Computed values

low-cristobalite SiO2(101) (single-silanol coverage: 4.9 nm⁻²), band of the rock of CH2 bonded to C and N (mixed with the rock of CH3 bonded to C; the highest in wavenumber of 3 such; 2 modes per cell) at the reacting site after the step O-H* + Hf(NEt2)4 → O-Hf(NEt2)3* + HNEt2, 1.6 nm² per periodic cell / rev-vdW-DF2 (remark: not checked against measurements; the product may have lower forms) / infrared intensity (per cell, field normal to the surface) 8.8 km/mol
bare Ru(0001), band of the symmetric C-H stretch of CH3 bonded to N (one mode per cell) at the reacting site after the step NMe2* → NMe* + CH3* (earlier: NMe2 is adsorbed alone), 1.0 nm² cell / PBEsol (remark: not checked against measurements; the product may have lower forms) / infrared intensity (per cell, field normal to the surface) 11 km/mol